Simulation summary

Crystal & System & Functional & Remark & ⁷¹Ga QCC (C_Q) [MHz] \\
\hline
amorphous In-Ga oxide (In:Ga = 1:1) & Ga atom (bonded to 4 O; 2.51 Å from the defect) at an O vacancy (charge +2; the missing O was bonded to 3 In and 1 Ga; nearest metals In at 2.4 Å, In at 2.4 Å, Ga at 2.5 Å, In at 2.6 Å and Ga at 3.1 Å) & HSE06 on r2SCAN geometries & such values missed their lab check; a learned potential made the glass; includes a lasting rearrangement of the glass & -14.0 \\